Compound, Space group, Method, Energy of mixing from LaTaO4 and ScTaO4 in the P2/c structure [meV/atom]
LaScTa2O8, P2, RPA@r²SCAN, 57.8